Simulation summary

Formula	Space group	System	Method	Result	experimental value
GdScVB6	Pmma	-	PBE	volume per atom 10 Å^3/atom	-
Mo4NiH5	I4/m	-	r²SCAN	bulk elastic modulus 250 GPa	-
ZnBe2N2	R-3m	-	HSE06	computed min. direct gap 2.88 eV; calculated density 4.17 g/cm3; ΔE vs. competing phases 160 meV per atom	-
LuAuSb	P6_3/mmc	-	r²SCAN	modulus of rigidity 30 GPa; tensile modulus 81 GPa	-
Ir2Be3	P-3m1	-	r²SCAN	formation energy per atom -0.2 eV per atom	-
WNiSi	Cmcm	-	r²SCAN	calculated density 12.36 g/cm3; ΔE vs. competing phases -76 meV per atom; atomization energy per atom 6.18 eV per atom; density of states at the Fermi energy 0.42 per eV per atom	-
HfIrGe	Pnma	-	r²SCAN	formation energy per atom -0.9 eV per atom	-
Ti5Mo5Ge2B4	Cm	-	r²SCAN	net magnetic moment μ 0.0 Bohr magnetons per atom	-
Na2(HSO4)2·H2O	P1	-	r2SCAN+rVV10	formation energy per atom -1.5 eV per atom	-
PtBiSb	P2_13	-	r²SCAN	net magnetic moment μ 0.0 Bohr magnetons per atom	-
RbTiCl3	P63/mmc	-	r2SCAN+rVV10	formation energy per atom -2.1 eV per atom	RbTiCl3 (phase not stated): formation enthalpy -246.6 kcal/mol, or -2.139 eV/atom
TiNiGe	P6_3mc	spin-paired calculation	r²SCAN	calculated density 7.08 g/cm3; atomization energy per atom 5.11 eV per atom; density of states at the Fermi energy 0.23 per eV per atom	TiNiGe (NiTiSi type, Pnma): density 7.11 g/cm³ (293 K, X-ray density, X-ray diffraction)
LaRu2Si2	I4/mmm	-	r²SCAN	modulus of rigidity 79 GPa; tensile modulus 197 GPa	-
Rb2MgCdBr6	P4/m	-	r²SCAN	formation energy per atom -1.6 eV per atom	-
Au2SiTe	P-4m2	-	r2SCAN+rVV10	net magnetic moment μ 0.0 Bohr magnetons per atom	-
CrNbO2	P-6m2	-	r²SCAN	maximum local magnetic moment 2.91 Bohr magnetons; net magnetization 0.00 T; modulus of the electron spin polarization P(EF) 0.0 %; energetic preference for ferromagnetism over the lowest-lying alternative ordering -388 meV per magnetic atom	-
Cu3Co2O8	R3m	-	r²SCAN	calculated density 5.45 g/cm3; ΔE vs. competing phases 119 meV per atom; atomization energy per atom 4.14 eV per atom; density of states at the Fermi energy 0.17 per eV per atom	-
Na2CdSiO4	I-42m	-	r²SCAN	formation energy per atom -2.2 eV per atom	-
CsHgOBr	Cmcm	-	HSE06	computed band gap 3.6 eV	-
YMnGa	P4/nmm	-	r²SCAN	maximum local magnetic moment 3.85 Bohr magnetons; net magnetization 0.00 T; modulus of the electron spin polarization P(EF) 0.0 %; energetic preference for ferromagnetism over the lowest-lying alternative ordering -210.5 meV per magnetic atom	-
LiOH·2H2O	Cm	-	r2SCAN+rVV10	computed min. direct gap 5.56 eV	-
Si2CO6	R-3m	-	r²SCAN	volume per atom 12 Å^3/atom	-
4H-SrMnO3	P63/mmc	transition: Néel	r2SCAN+U fit to orders, mean field	MFA antiferromagnetic transition temperature T_N by energy-mapping analysis 261 K	-
LiTi5Sb3	P6_3/mcm	-	r²SCAN	volume per atom 18 Å^3/atom	-